Within r2SCAN, a neutral La vacancy in LaCo2BP in I4mm (25-atom cell) is found to have an average outward displacement of the defect's nearest neighbors of -0.021 angstrom and a maximum atomic displacement in the host lattice of 0.194 angstrom.

A neutral platinum vacancy (V_Pt) in intermetallic ScHf2Pt2 in P4/mbm (30 atoms per supercell) was studied in r2SCAN, where its average outward displacement of the defect's nearest neighbors equals -0.062 angstrom and its maximum atomic displacement in the host lattice equals 0.176 angstrom.

A neutral niobium vacancy (V_Nb) in niobium fluoride Nb2F5 in Im-3m (42 atoms per supercell) was studied in r2SCAN, where its average outward displacement of the defect's nearest neighbors equals 0.122 angstrom and its maximum atomic displacement in the host lattice equals 0.263 angstrom.

A neutral magnesium vacancy (V_Mg) (site 2 of 3) in magnesium manganese sulfide Mg5MnS6 in C2/m (36 atoms per supercell) was studied in HSE06, where its average outward displacement of the defect's nearest neighbors equals 0.132 angstrom and its maximum atomic displacement in the host lattice equals 0.244 angstrom.

A neutral Zn vacancy (site 2 of 5) in MgZn5Se2Te4 in P3m1 (36-atom cell) was studied in r2SCAN, where its average outward displacement of the defect's nearest neighbors equals -0.179 angstrom and its maximum atomic displacement in the host lattice equals 0.249 angstrom.

Within r2SCAN, a neutral zirconium-on-aluminum antisite (Zr_Al) in intermetallic Zr2TiAl3 in P63/mmc (36 atoms per supercell) is found to have an average outward displacement of the defect's nearest neighbors of 0.024 angstrom and a maximum atomic displacement in the host lattice of 0.064 angstrom.

A neutral tellurium vacancy (V_Te) (next to 2 Pb and 4 Sn) in lead tin telluride Pb4Sn3Te7 in P-1 (28 atoms per supercell) was studied in PBEsol, where its average outward displacement of the defect's nearest neighbors equals -0.130 angstrom and its maximum atomic displacement in the host lattice equals 0.349 angstrom.

Within r2SCAN, a neutral indium-on-yttrium antisite (In_Y) in intermetallic Y3PdIn5 in P31m (27 atoms per supercell) is found to have an average outward displacement of the defect's nearest neighbors of 0.017 angstrom and a maximum atomic displacement in the host lattice of 0.094 angstrom.

A neutral boron vacancy (V_B) (next to 4 As) in Ga3B3NAs5 in P2 (24 atoms per supercell) was studied in r2SCAN, where its average outward displacement of the defect's nearest neighbors equals -0.009 angstrom and its maximum atomic displacement in the host lattice equals 0.204 angstrom.

Within r2SCAN, a neutral Co vacancy (next to 12 Co) in TaCo7 in Fm-3m (32-atom cell) is found to have an average outward displacement of the defect's nearest neighbors of -0.019 angstrom and a maximum atomic displacement in the host lattice of 0.019 angstrom.

A neutral vanadium-on-tantalum antisite (site 1 of 3) in intermetallic Ta3V4Sn in P4/mmm (32 atoms per supercell) was studied in r2SCAN, where its average outward displacement of the defect's nearest neighbors equals -0.062 angstrom and its maximum atomic displacement in the host lattice equals 0.064 angstrom.

Within r2SCAN, a neutral Zn-on-Mg antisite in MgPd5Zn2 in I4/mmm (32-atom cell) is found to have an average outward displacement of the defect's nearest neighbors of -0.022 angstrom and a maximum atomic displacement in the host lattice of 0.037 angstrom.

A neutral aluminum vacancy (V_Al) (next to 4 P) in In3Al3P5Sb in Cm (36 atoms per supercell) was studied in r2SCAN, where its average outward displacement of the defect's nearest neighbors equals -0.043 angstrom and its maximum atomic displacement in the host lattice equals 0.201 angstrom.

Within r2SCAN, a neutral zirconium vacancy (V_Zr) in ordered Zr0.4Ti0.6C in R-3m (40 atoms per supercell) is found to have an average outward displacement of the defect's nearest neighbors of 0.074 angstrom and a maximum atomic displacement in the host lattice of 0.083 angstrom.

Within r2SCAN, a neutral ruthenium-on-boron antisite (Ru_B) in tantalum ruthenium boride TaRu3B in Pm-3m (40 atoms per supercell) is found to have an average outward displacement of the defect's nearest neighbors of 0.024 angstrom and a maximum atomic displacement in the host lattice of 0.771 angstrom.

A neutral Al vacancy (next to 6 Al and 5 Pt) in Pt4Cu2Al9 in P-1 (30-atom cell) was studied in r2SCAN, where its average outward displacement of the defect's nearest neighbors equals -0.052 angstrom and its maximum atomic displacement in the host lattice equals 0.253 angstrom.

A neutral nickel vacancy (V_Ni) in rhodium nickel boride Rh3NiB2 in C2/m (36 atoms per supercell) was studied in r2SCAN, where its average outward displacement of the defect's nearest neighbors equals 0.026 angstrom and its maximum atomic displacement in the host lattice equals 0.724 angstrom.

Within r2SCAN, a neutral Bi vacancy in Mg2GaBiO6 in R3 (40-atom cell) is found to have an average outward displacement of the defect's nearest neighbors of 0.188 angstrom and a maximum atomic displacement in the host lattice of 0.203 angstrom.

Within r2SCAN, a neutral Zr-on-Fe antisite in Zr2FeAl3 in R-3m (24-atom cell) (remark: doubtful: the result may have an error that comes from the set-up or the analysis) is found to have an average outward displacement of the defect's nearest neighbors of 0.130 angstrom.

A neutral aluminum-on-iron antisite (Al_Fe) in intermetallic FeAl5 in I4/mcm (24 atoms per supercell) was studied in r2SCAN, where its average outward displacement of the defect's nearest neighbors equals 0.141 angstrom and its maximum atomic displacement in the host lattice equals 0.151 angstrom.

A neutral silver-on-aluminum antisite (Ag_Al) in ordered Ag3Ga0.5Al0.5 in P4/mmm (32 atoms per supercell) was studied in r2SCAN, where its average outward displacement of the defect's nearest neighbors equals 0.030 angstrom and its maximum atomic displacement in the host lattice equals 0.066 angstrom.

Within r2SCAN, a neutral germanium vacancy (V_Ge) (site 3 of 3) in iridium germanide IrGe2 in C2/m (36 atoms per supercell) is found to have an average outward displacement of the defect's nearest neighbors of 0.079 angstrom and a maximum atomic displacement in the host lattice of 0.124 angstrom.

A neutral palladium vacancy (V_Pd) (next to 8 Pd and 4 Sc) in intermetallic LaScPd6 in P4/mmm (32 atoms per supercell) was studied in r2SCAN, where its average outward displacement of the defect's nearest neighbors equals -0.038 angstrom and its maximum atomic displacement in the host lattice equals 0.062 angstrom.

A neutral aluminum vacancy (V_Al) in calcium gallium aluminum sulfide CaGaAlS4 in Cmcm (56 atoms per supercell) was studied in PBEsol, where its average outward displacement of the defect's nearest neighbors equals 0.097 angstrom and its maximum atomic displacement in the host lattice equals 0.750 angstrom.

A neutral Al vacancy (site 6 of 6) in GaAl3As4 in P3m1 (64-atom cell) was studied in r2SCAN, where its average outward displacement of the defect's nearest neighbors equals -0.004 angstrom and its maximum atomic displacement in the host lattice equals 0.033 angstrom.

Within r2SCAN, a neutral gold-on-indium antisite (Au_In) (10-fold site) in intermetallic AuAg4In7 in Amm2 (24 atoms per supercell) is found to have an average outward displacement of the defect's nearest neighbors of -0.059 angstrom and a maximum atomic displacement in the host lattice of 0.223 angstrom.

Within r2SCAN, a neutral copper-on-zinc antisite (Cu_Zn) in intermetallic SrIrCuZn in R3m (32 atoms per supercell) is found to have an average outward displacement of the defect's nearest neighbors of -0.018 angstrom and a maximum atomic displacement in the host lattice of 0.024 angstrom.

A neutral Sb vacancy in InGa2AlSb4 in I-42m (32-atom cell) was studied in r2SCAN, where its average outward displacement of the defect's nearest neighbors equals -0.250 angstrom and its maximum atomic displacement in the host lattice equals 1.131 angstrom.

Within r2SCAN, a neutral arsenic vacancy (V_As) (next to 3 Ga and 1 In) in ordered In0.25Ga0.75As0.75Sb0.25 in Pm (32 atoms per supercell) is found to have an average outward displacement of the defect's nearest neighbors of -0.176 angstrom and a maximum atomic displacement in the host lattice of 1.017 angstrom.

A neutral Sc vacancy (site 2 of 3) in Sc3MoN4 in P2/c (32-atom cell) was studied in r2SCAN, where its average outward displacement of the defect's nearest neighbors equals 0.126 angstrom and its maximum atomic displacement in the host lattice equals 0.251 angstrom.

A neutral Zr vacancy (site 3 of 3) in Hf3Zr3C2N4 in P3m1 (36-atom cell) was studied in r2SCAN, where its average outward displacement of the defect's nearest neighbors equals 0.107 angstrom and its maximum atomic displacement in the host lattice equals 0.125 angstrom.

Within r2SCAN, a neutral yttrium-on-niobium antisite (Y_Nb) in YNbAsO in P4/nmm (32 atoms per supercell) is found to have an average outward displacement of the defect's nearest neighbors of 0.102 angstrom and a maximum atomic displacement in the host lattice of 0.130 angstrom.